According to DFT-HSE06, a Si vacancy near the interface of HfO₂/SiO₂ on Si₀.₇₅Ge₀.₂₅(001) strained in-plane to Si (1.6 Å deep in Si₀.₇₅Ge₀.₂₅ at the lower interface 4, Si₀.₇₅Ge₀.₂₅(001)/SiO₂, 4 Si neighbours) (remark: one site in one model; the defect moves or rebonds away from this site) has a total spin magnetisation in charge state +1 of 1 Bohr magnetons, a nearest Si–Si spacing across the vacancy for q = +1 of 2.98 Å and a largest Hirshfeld-projected spin on any one atom, an Si atom, charge state +1 of 0.53 Bohr magnetons. According to DFT-HSE06, Al replacing Ga, plus added F, near the interface of an amorphous HfO₂ layer on amorphous InGaZnO₄ (2.9 Å into the a-InGaZnO₄ from interface 1) (remark: one site in one model) has a total spin magnetisation in charge state +1 of 0.00 Bohr magnetons. At the DFT-HSE06 level, an N vacancy near the interface of Si3N4 on the polar faces of Al0.25Ga0.75N (5.0 Å into the amorphous Si3N4 from interface 1, the metal face, (0001), of Al0.25Ga0.75N against Si3N4, at a site bonded to 3 Si) (remark: one site in one model) shows a total spin magnetisation in charge state +1 of 0.00 Bohr magnetons and a nearest Si–Si spacing across the vacancy for q = +1 of 2.26 Å. According to DFT-HSE06, interstitial O near the interface of amorphous La2O3 on amorphous SiO2 (1.8 Å into the amorphous La2O3 from interface 1, bonded to 4 La at charge +2, bonded to 4 La at charge -2) (remark: one site in one model; the defect moves or rebonds away from this site) has a total spin magnetisation in charge state +1 of 1 Bohr magnetons, a nearest-neighbor distance of the O atom, to La, charge state +1 of 2.266 Å, an IAO charge on the oxygen atom (q = +1) of -0.75 e and a largest Hirshfeld-projected spin on any one atom, an O atom, charge state +1 of 0.47 Bohr magnetons.